Q: What does DFT (r2SCAN) give for the 193Ir Mössbauer spectrum of Rh2Ir2Pt (P-3m1)?
A: The isomer shift against Ir metal (Ir) is 0.19 mm/s.

Task: estimate the DFT (r2SCAN) result for the 193Ir Mössbauer spectrum of SmIr2B2 (Fddd).
Answer: isomer shift against Ir metal (Ir) 0.99 mm/s

Task: estimate the DFT (r2SCAN) result for the 193Ir Mössbauer spectrum of Mo3Mn8Ir (P3m1).
Answer: isomer shift against Ir metal (Ir) 0.38 mm/s

Q: What does DFT (r2SCAN) give for the 193Ir Mössbauer spectrum of Sc3Ru2Ir (P4/mmm)?
A: The isomer shift against Ir metal (Ir) is 1.13 mm/s.

Q: What does DFT (r2SCAN) give for the 193Ir Mössbauer spectrum of IrInSb (F-43m)?
A: The isomer shift against Ir metal (Ir) is -0.37 mm/s and the quadrupole splitting (Ir) is 0.00 mm/s.

Q: What does DFT (r2SCAN) give for the 193Ir Mössbauer spectrum of ZnIrTaO6 (P42nm)?
A: The isomer shift against Ir metal (Ir) is -0.23 mm/s.

Q: What does DFT (r2SCAN) give for the 193Ir Mössbauer spectrum of Zr5IrZn4 (P4/mmm)?
A: The isomer shift against Ir metal (Ir) is 1.76 mm/s.

Q: What does DFT (r2SCAN) give for the 193Ir Mössbauer spectrum of LaIrCuZn (R3m)?
A: The isomer shift against Ir metal (Ir) is 1.23 mm/s.

Q: What does DFT (r2SCAN) give for the 193Ir Mössbauer spectrum of Sc6Rh5Ir (Cmmm)?
A: The isomer shift against Ir metal (Ir) is 1.44 mm/s.

Q: What does DFT (r2SCAN) give for the 193Ir Mössbauer spectrum of MnFe2Ir (P4/mmm)?
A: The isomer shift against Ir metal (Ir) is 0.99 mm/s.

Task: estimate the DFT (r2SCAN) result for the 193Ir Mössbauer spectrum of Ir2In3 (P-3m1).
Answer: isomer shift against Ir metal (Ir) -0.92 mm/s

Task: estimate the DFT (r2SCAN) result for the 193Ir Mössbauer spectrum of Y2Rh3IrGe4 (P-4m2).
Answer: isomer shift against Ir metal (Ir) -0.52 mm/s

Task: estimate the DFT (r2SCAN) result for the 193Ir Mössbauer spectrum of MnIrAsO6 (P-31c).
Answer: isomer shift against Ir metal (Ir) -0.32 mm/s

Task: estimate the DFT (r2SCAN) result for the 193Ir Mössbauer spectrum of Ba8IrIn2 (C2/m).
Answer: isomer shift against Ir metal (Ir) 2.03 mm/s

Q: What does DFT (r2SCAN) give for the 193Ir Mössbauer spectrum of Sc4IrPt5 (C2/m)?
A: The isomer shift against Ir metal (Ir) is 0.57 mm/s.

Task: estimate the DFT (r2SCAN) result for the 193Ir Mössbauer spectrum of CaIrGe (P21/c).
Answer: isomer shift against Ir metal (Ir) 0.05 mm/s

Q: What does DFT (r2SCAN) give for the 193Ir Mössbauer spectrum of Ca2IrPtN (P4/mmm)?
A: The isomer shift against Ir metal (Ir) is 1.62 mm/s.

Task: estimate the DFT (r2SCAN) result for the 193Ir Mössbauer spectrum of ScCoIr (Imma).
Answer: isomer shift against Ir metal (Ir) 1.44 mm/s

Q: What does DFT (r2SCAN) give for the 193Ir Mössbauer spectrum of Fe2Ir (Cmcm)?
A: The isomer shift against Ir metal (Ir) is 0.26 mm/s.

Q: What does DFT (r2SCAN) give for the 193Ir Mössbauer spectrum of Ca2Mg3Ir (P63/mmc)?
A: The isomer shift against Ir metal (Ir) is 0.47 mm/s.

Task: estimate the DFT (r2SCAN) result for the 193Ir Mössbauer spectrum of Ti3Rh2Ir (P4/mmm).
Answer: isomer shift against Ir metal (Ir) 1.36 mm/s

Q: What does DFT (r2SCAN) give for the 193Ir Mössbauer spectrum of TiVIrAl (F-43m)?
A: The isomer shift against Ir metal (Ir) is 0.73 mm/s and the quadrupole splitting (Ir) is 0.00 mm/s.

Q: What does DFT (r2SCAN) give for the 193Ir Mössbauer spectrum of Ir3Te2Se6 (R-3)?
A: The isomer shift against Ir metal (Ir) is -0.85 mm/s.

Task: estimate the DFT (r2SCAN) result for the 193Ir Mössbauer spectrum of Mg3Ni2Ir3B (P-62m).
Answer: isomer shift against Ir metal (Ir) -0.03 mm/s

Task: estimate the DFT (r2SCAN) result for the 193Ir Mössbauer spectrum of RuIr2Cu (P4/mmm).
Answer: isomer shift against Ir metal (Ir) 0.44 mm/s

Q: What does DFT (r2SCAN) give for the 193Ir Mössbauer spectrum of La4IrPtAg2 (P2/m)?
A: The isomer shift against Ir metal (Ir) is 3.67 mm/s.

Q: What does DFT (r2SCAN) give for the 193Ir Mössbauer spectrum of Sc4IrCl4 (C2/c)?
A: The isomer shift against Ir metal (Ir) is 2.34 mm/s.

Task: estimate the DFT (r2SCAN) result for the 193Ir Mössbauer spectrum of NbRh2Ir (P4/mmm).
Answer: isomer shift against Ir metal (Ir) 0.99 mm/s

Task: estimate the DFT (r2SCAN) result for the 193Ir Mössbauer spectrum of KIr(PO4)2 (C2/m).
Answer: isomer shift against Ir metal (Ir) -0.60 mm/s

Task: estimate the DFT (r2SCAN) result for the 193Ir Mössbauer spectrum of Sc3IrCu2Al3 (P-62m).
Answer: isomer shift against Ir metal (Ir) 1.37 mm/s

Task: estimate the DFT (r2SCAN) result for the 193Ir Mössbauer spectrum of Ni2Rh2IrPt2 (C2/m).
Answer: isomer shift against Ir metal (Ir) 0.49 mm/s

Task: estimate the DFT (r2SCAN) result for the 193Ir Mössbauer spectrum of La2IrGa2 (C2/m).
Answer: isomer shift against Ir metal (Ir) 1.14 mm/s